HSE06-D3(BJ)//r2SCAN+rVV10 run on (100) surface of Si0.5Ge0.5 in the 2×1 reconstruction with one H at each end of every dimer, etch step (*Ge)(*GeH)(*Si)Si(OH) + H2O(g) + H2O(g) → (*Ge)(*Si)Si(OH)2 + *GeH2 + H2O(g) (H2O breaking the Si-Ge dimer bond, with a second H2O as the proton's relay), 1.22 nm² surface cell, reaction at Si breaking its 2.46 Å bond, initial-state bond distances 1.66 Å (O), 2.36 Å (Si), 2.40 Å (Ge) and 2.46 Å (Ge) (remark: its k-points omit Γ, so the gap may be too wide; one random arrangement of the alloy) finished: calculated HOMO–LUMO gap of the thin slab before the step, including surface states = 2.02 eV, slab valence band maximum (VBM) including surface states, relative to vacuum, before reaction = -5.13 eV, LUMO level of the slab before the etch step (E_vac = 0) = -3.11 eV, calculated post-step slab gap (thin slab, incl. surface states, free of gaseous products) = 2.11 eV, highest occupied energy level of the slab relative to vacuum after the reaction step and removal of any gaseous product = -5.20 eV, vacuum-referenced energy of the slab's lowest unoccupied state after reaction and desorption of any volatile product = -3.09 eV
DD-PBE0 on HSE06 geometries run on diamond (C), Pt at a substitutional site (PtC), charge +1, spin 1/2, about C3v symmetry, nucleus: C with 4 C at 1.52 to 1.55 Å, 2.26 Å from the atom with the most spin, mean of 3 alike finished: ¹³C Fermi contact term a = 33.5 MHz, ¹³C anisotropic hyperfine parameter b (A∥ = a + 2b) = 3.75 MHz, spin density integrated over the atom's Voronoi cell = 0.031 electrons
HISS run on Al_Si near the SiO2/Al0.25Ga0.75N polar-face interfaces, 3.8 Å inside the a-SiO2 layer, measured from interface 2 with the N-face (000-1) of Al0.25Ga0.75N, site bonded to 4 O atoms (remark: one site in one model; the same calculation in HSE06 missed its lab check) finished: defect transition level (0/-1) above EV of Al0.25Ga0.75N = 0.64 eV
r2SCAN on rescaled PBEsol geometries run on Co (space group P63/mmc), cleavage through a sheet of Cr on Co sites in the (0001) plane, 4.78 Cr per nm² or 1 per 4 primitive cells of the plane, neutral cell, cut between atomic planes 1.98 Å apart (remark: the same calculation in PBEsol missed its lab check) finished: change in relaxed work of separation per Cr atom (bulk-to-surface segregation energy, negative if embrittling) = -0.12 eV, relative change in relaxed work of separation with respect to the pure crystal = -2.0 %
rev-vdW-DF2 run on the reaction AlCl3I* → AlCl2I* + Cl* on Al/Cu-terminated η2-CuAl(001) (axes b < c < a) finished: length of the breaking Al-Cl bond in the transition state = 2.88 angstrom, ν_imag of the transition state (magnitude, slab frozen) = 35 cm-1, net Bader charge of the adsorbate at the transition state = -1.25 e, E_ZPE(TS) − E_ZPE(IS) = 0.00 eV
HSE06 on r2SCAN geometries run on amorphous Ga-Zn-O with Ga:Zn = 1:1, O atom (bonded to 1 Ga and 2 Zn; 2.98 Å from the defect) at an O vacancy with one H 2.2 Å away (charge -1; as H on metal; the missing O was bonded to 1 Ga and 3 Zn; the metals nearest to the vacant site are Zn at 1.5 Å, Zn at 1.9 Å, Zn at 2.1 Å, Ga at 2.3 Å and Ga at 3.4 Å) (remark: such values missed their lab check; a learned potential made the glass; the structure isn't a minimum in HSE06; metals trap two of the electrons) finished: ¹⁷O quadrupole coupling constant (C_Q) = 4.85 MHz
HSE06 on r2SCAN geometries run on InGaZnO4 in the amorphous state, O atom (bonded to 3 In and 1 Zn; 2.53 Å from the defect) at an O vacancy with one H 3.4 Å away (charge -1; as H on metal; the missing O was bonded to 3 In and 1 Ga; the metals nearest to the vacant site are Ga at 1.5 Å, Zn at 1.9 Å, Ga at 2.2 Å, Zn at 3.2 Å and Ga at 3.3 Å) (remark: such values missed their lab check; a learned potential made the glass; metals trap two of the electrons, and in HSE06 such forms are almost never as stable as charge +1) finished: ¹⁷O quadrupole coupling constant (C_Q) = 3.21 MHz
one-shot HSE06 on r2SCAN+rVV10 orbitals and geometries run on slab model of the orthorhombic Pca21 HfO2 (111) surface (free-standing, 10 cation layers), c as the polar axis, uptake of 4 H2O per surface plus transfer of 1 H⁺ from the positive to the negative surface, cell area 45 Å² (remark: this method missed its lab check; some molecules are loosely bound and turn easily; sensitive to the arrangement of H; the k-mesh can miss a band edge) finished: bulk-based ionization potential (IP) of the positive polar face = 7.15 eV, ionisation energy from the bulk band edge (polarisation's negative face) = 5.83 eV
r2SCAN+rVV10//rev-vdW-DF2 run on the reaction SiH2I2* → SiH2I* + I* on Ru/Si-terminated CsCl-type RuSi(110) precovered with 12.3 F per nm², 0.97 nm² cell (remark: the same calculation in rev-vdW-DF2 missed its lab check on clean surfaces' barriers; the surface itself rearranges; the layer rearranges into a lower form than its reference; an adsorbed state may be short-lived; it may split as it lands; the layer has a lower arrangement that the search missed; counts from the reactant's rearranged layer; the top may be too high, as its layer is in a higher form than the reactant's; may include a further rebuilding of the surface; only an estimate, as no saddle converged; further bonds break past the saddle) finished: reaction barrier measured from the adsorbed reactant = 1.47 eV
HSE06-D3(BJ)//r2SCAN+rVV10 run on clean Si(001)-(2×1), reaction GeH3CH3(g) → GeH2CH3* + H* (dissociative adsorption) at facing atoms of two dimer rows (bare Si and bare Si), slab model with a 2.36 nm² lateral cell (remark: r2SCAN+rVV10 missed its lab check on barriers; a state with two lone dangling bonds may have a lower, spin-polarized form; the saddle may be that of another motion) finished: Ea from the adsorbed state = 0.00 eV, ΔE‡ measured from the infinitely separated reactants = -0.79 eV, Ea,rev = 1.50 eV
r2SCAN on HSE06 geometries run on 4H-SiC (space group P63mc), Sc on Si's site, 4H polytype, charge 0, spin 1/2, on the quasi-cubic site of Si, about Cs symmetry, nucleus: C with 4 Si at 1.87 to 1.89 Å, 2.95 Å from the atom with the most spin, mean of 2 alike finished: spin density integrated over the atom's Voronoi cell = 0.017 electrons
r2SCAN run on Al3Sc (space group Pm-3m), L12 phase, under P = 8 GPa, tensile loading along [100], remaining stress components relaxed, stress and strain referred to the hydrostatically compressed state (remark: past the first instability in r2SCAN) finished: shortest interatomic distance d(Al–Al) at the highest stress for pairs that were neighbours before straining = 2.7 angstrom, length of the longest original Al–Al bond at the stress maximum = 3.22 angstrom, minimum Al–Sc distance at maximum stress among atoms that are neighbors in the unstrained crystal = 2.7 angstrom, d_max(Al–Sc) at peak stress over pairs that are neighbors at zero strain = 3.22 angstrom
RPBE//rev-vdW-DF2 run on Si3H8* dissociation into SiH3SiH2SiH2* and H* on Si-terminated TaSi2(10-12) with 9.2 preadsorbed Cl atoms per nm², slab area 1.53 × 10⁻¹⁴ cm² per cell (remark: the layer has a lower arrangement that the search missed; the surface itself rearranges; the layer rearranges into a higher form than its reference, and a lower one may exist; may include a further rebuilding of the surface; the layer is metastable; getting through the layer probably has a higher barrier; the top lies below the separated reactants or products) finished: transition-state energy relative to the gas-phase reactant = 2.21 eV
r2SCAN on HSE06 geometries run on 2H-AlN, Hf–vacancy defect pair (HfAl–VAl), charge +1, spin 3/2, about Cs symmetry, nucleus: N with 2 Al at 1.84 Å and 1 Hf at 1.96 Å, 3.27 Å from the atom with the most spin (remark: the ground state is unsure) finished: ¹⁴N quadrupole coupling constant e²qQ/h = -1.66 MHz, spin density integrated over the atom's Voronoi cell = 0.191 electrons
r2SCAN+rVV10 run on CF2/GaP(110) adsorption system with a bare substrate, 0.80 intact molecules per nm² (remark: a bond of the surface opens) finished: q_ads (Bader, net) = -0.93 e, adsorption-induced vacuum level shift = 0.28 eV
ωB97X-D3(BJ) run on gaseous WCp2(OH)2 finished: dipole moment = 3.64 D
r2SCAN on HSE06 geometries run on alpha-Al2O3 (space group R-3c), Ni on Al's site, charge 0, spin 1/2, about C1 symmetry, nucleus: O with 3 Al at 1.85 to 1.96 Å and 1 Ni at 1.98 Å, 1.98 Å from the atom with the most spin finished: ¹⁷O NQCC = 2.53 MHz, spin density integrated over the atom's Voronoi cell = 0.046 electrons
r2SCAN on HSE06 geometries run on zincblende GaAs (space group F-43m), Au-for-Ga substitution (AuGa), charge 0, spin 1, about C3v symmetry, nucleus: As with 3 Ga at 2.42 to 2.43 Å and 1 Au at 2.47 Å, 2.47 Å from the atom with the most spin (remark: the ground state is unsure; sensitive to the k-mesh) finished: spin density integrated over the atom's Voronoi cell = 0.026 electrons
rev-vdW-DF2 run on the reaction HCOOH* → CHOH* + O* on Ru(0001) precovered with 5.9 O per nm², 1.02 nm² cell (remark: this method missed its lab check on clean surfaces' barriers; the barrier may be too high, as the path starts above the reactants' lowest state; any barrier to entering the layer is left out) finished: transition-state energy relative to the gas-phase reactant = 0.17 eV
rev-vdW-DF2 run on iridium acetylacetonate Ir(acac)3 on iridium (211) precovered with oxygen at 5.5 atoms/nm², 1.82 nm² cell, acac: acetylacetonate (remark: the layer rearranges into a higher form than its reference, and a lower one may exist; the search may have missed a lower arrangement of the layer) finished: shortest adsorbate-to-substrate C–Ir bond distance = 2.15 angstrom, shortest adsorbate-to-substrate O–Ir bond distance = 2.13 angstrom, longest C-C bond length in the adsorbate = 1.50 angstrom, longest Ir-O bond length in the adsorbate = 2.05 angstrom, longest C-O bond length in the adsorbate = 1.41 angstrom
DD-r2SCAN + one-dimensional multiphonon theory with HSE06 coupling run on ordered Hf0.5Zr0.5O2 (space group Pc), Ta-for-Hf substitution (TaHf), N↑ − N↓ equivalent to 0 μB at q = -3 and 1 μB at q = -4 (remark: from an extrapolated curve; the repulsion is overstated; such values missed their lab check badly, and real capture can be far faster) finished: direct MPE electron capture cross section at room temperature (initial charge -3) = 3.1e-20 cm²
HSE06-D3(BJ) run on hydroxylated α-cristobalite SiO2(101) (single silanols, 4.9 OH/nm²), band of the Hf-O stretch of O bonded to Hf and O (mixed with the bend of OH bonded to Hf and Si; 2 modes per cell) at the reacting site after the step O-HfCl3* + H2O2 → O-HfCl2(OOH)* + HCl (earlier: HfCl4 binds at O-H and loses Cl as HCl), computational cell 1.6 nm² in area (remark: the product may have lower forms) finished: mean length of the bonds involved in the stretch = 2.036 angstrom
HSE06 run on GaN(1-100) with an overlayer of SiO2, Ga atom (bonded to 1 H at 1.54 Å and 3 N at 1.97 to 2.01 Å; bonded to the added H; 0.7 Å into the GaN from the interface) at an N vacancy with added 2 H (charge 0; spin moment 1 μB; 0.3 Å into the amorphous SiO2 from the interface) in a stack (remark: one small model of the interface; atoms move off their sites; a lower structure may be missing) finished: IAO partial charge on Ga in the ground state = 0.67 e
r2SCAN on r2SCAN+rVV10 geometries run on TiSi2O6 in the amorphous state, reaction Si-O + H2O → Si-OH + H-O of one molecule with one Si-O bond, for one 1.61 Å bond taken as typical, with O (linking 1 Si and 1 Ti at 139°) displaced from the attacked Si (4-fold coordinated by O) (remark: barely checked against measurements; a learned potential made the glass; other bonds change too; probably about 0.2 eV too low, to judge by coupled cluster on molecules; the search is unsure in glasses with a metal; the attacked bond doesn't fully break; a higher saddle may lie on the way; counted from a lower form of the glass) finished: barrier height ΔE‡ relative to the infinitely separated molecule and glass = 1.02 eV
r2SCAN molecular dynamics run on initially bare Ge(100), with buckled dimers (p(2×2)), then modified (added Br: 12.5 per nm²), recoil ejection of GeBr2 from the surface, kick along the outward normal to the group GeBr2 as a whole, which has 2 Ge-Ge bonds to the surface and whose Ge lies 1.57 Å below the highest atom, 1.28 nm² cell at 0 K, one trajectory after a recoil of 3.29 eV finished: normal component of the GeBr2 kinetic energy after 33.32 fs = 2.67 eV, normal component of the GeBr2 kinetic energy after 68.79 fs = 1.78 eV, normal component of the GeBr2 kinetic energy after 116.79 fs = 0.99 eV, normal component of the GeBr2 kinetic energy after 176.79 fs = 0.71 eV, normal component of the GeBr2 kinetic energy after 248.79 fs = 0.55 eV, normal component of the GeBr2 kinetic energy after 326.79 fs = 0.46 eV
HSE06 on r2SCAN geometries run on Zn2SnO4 (P4122) with 12.5% W substitution for Zn (3.1×10²¹ cm⁻³), periodically repeated neutral dopants, site with 6 O neighbors and point symmetry 2, r2SCAN lattice constants of the pristine host, no SOC (remark: not checked against measurements) finished: calculated host bandgap before doping = 3.228 eV
rev-vdW-DF2 run on the reaction Hf(NH3)I4* → Hf(NH2)(HI)I3* on Hf/N-terminated HfN(100) (remark: this method puts whole depositions too far uphill) finished: reaction energy with each species adsorbed separately = 1.33 eV
r2SCAN run on amorphous In-Zn-O with In:Zn = 1:2, Zn atom (bonded to 4 O; to 5 O without the defect; 3.36 Å from the defect) at an O vacancy (charge +2; the missing O was bonded to 2 In and 1 Zn; nearest metals In at 2.1 Å, Zn at 2.2 Å, In at 2.3 Å, Zn at 2.6 Å and Zn at 3.2 Å) (remark: not checked against measurements; a learned potential made the glass; without the cell's charged background, about 0.2 eV higher per unit of positive charge; with the core hole its sign may differ) finished: Zn 1s BE shift (initial state only) vs. mean Zn BE of the defect-free film = 0.15 eV, initial-state contribution to the Zn 1s binding energy shift, referenced to the same atom with no defect present = 0.17 eV
HSE06 run on O vacancy near the o-HfO2(100)/a-SiO2 interface, 5.9 Å from interface 2 in a-SiO2, coordinated by 2 Si (remark: one site in one model) finished: net magnetic moment (spin only) in charge state +2 = 0.00 μ_B, minimum silicon–silicon separation across the vacancy in the +2 charge state = 4.85 angstrom
HSE06 run on nitrogen in place of silicon close to where SiO2 meets the polar surfaces of the 4H polytype of SiC, interface 2: SiO2 on C-face 4H-SiC(000-1), depth in SiC: 0.6 Å, nearest neighbors of site: 4 C (remark: one site in one model; one charge is only metastable; includes a wider rearrangement of the stack; this method missed its lab check; includes rebonding) finished: vertical transition level for charge -3 to -2 above the VBM of 4H-SiC = 2.99 eV, structural relaxation energy after vertical charging, q = -3 to q = -2 = 1.05 eV, configuration coordinate displacement ΔQ for the -2/-3 transition = 1.5 amu^½ Å
HSE06 run on regular Si-Si bond plus added nitrogen in the near-interface region of SiO2-covered Si(001) (model 3), 1.6 Å from interface 1 on the Si side (remark: one site in one model; one charge is only metastable; the defect moves or rebonds away from this site; its rebonding leaves an atom further out short of a bond; this method missed its lab check) finished: Fermi energy relative to the Si VBM at which charge states +1 and 0 are equally stable = 1.29 eV
HSE06 on r2SCAN geometries run on amorphous In-Ga-O with In:Ga = 1:2, O atom (bonded to 2 In and 1 Ga; 2.60 Å from the defect) at an O vacancy (charge +2; the missing O was bonded to 2 In and 1 Ga; nearest metals Ga at 2.0 Å, In at 2.1 Å, In at 2.5 Å, In at 3.0 Å and In at 3.2 Å) (remark: such values missed their lab check; a learned potential made the glass) finished: ¹⁷O quadrupole coupling constant (C_Q) = 4.70 MHz